DFT results

InAlTeSe₂ (space group No. 8) by r2SCAN+D3(BJ) (remark: without LO-TO splitting) => highest zone-center phonon frequency 392 cm⁻¹
CuInSn2O6 (space group R3) by MACE-MPA-0 (machine-learned potential) (remark: without LO-TO splitting) => highest zone-center phonon frequency 565 cm⁻¹
BeZnSeTe (space group No. 160) by PET-MAD-S 1.6 (machine-learned potential) (remark: without LO-TO splitting) => highest zone-center phonon frequency 503 cm⁻¹
BeCu₂GeS₄ (space group No. 82) by PET-OMat-S (machine-learned potential) (remark: without LO-TO splitting) => highest zone-center phonon frequency 504 cm⁻¹
Bi₂TaSbO₈ (space group No. 13) by SevenNet-l3i5+D3(BJ) (machine-learned potential) (remark: without LO-TO splitting) => highest zone-center phonon frequency 863 cm⁻¹
MgLi₂PbS₄ (space group No. 121) by PBEsol (remark: without LO-TO splitting) => highest zone-center phonon frequency 389 cm⁻¹
RhC₆N₆H₃ (space group No. 162) by PET-OMat-S (machine-learned potential) (remark: without LO-TO splitting) => highest zone-center phonon frequency 2309 cm⁻¹
Ti₂Rh₂GaAl (space group No. 187) by HSE06 (remark: without LO-TO splitting) => highest zone-center phonon frequency 336 cm⁻¹
AuCuZn₂ (space group No. 59), -2.4% biaxial strain in the (001) plane, other dimensions held by r²SCAN (remark: without LO-TO splitting) => highest zone-center phonon frequency 230 cm⁻¹
TiVNi₈ (space group No. 47) by SevenNet-l3i5 (machine-learned potential) (remark: without LO-TO splitting) => highest zone-center phonon frequency 284 cm⁻¹
BiTeF (space group No. 186) by rev-vdW-DF2 (remark: without LO-TO splitting) => highest zone-center phonon frequency 208 cm⁻¹
SrAl2PbO6 (space group R32) by SevenNet-l3i5 (machine-learned potential) (remark: without LO-TO splitting) => highest zone-center phonon frequency 730 cm⁻¹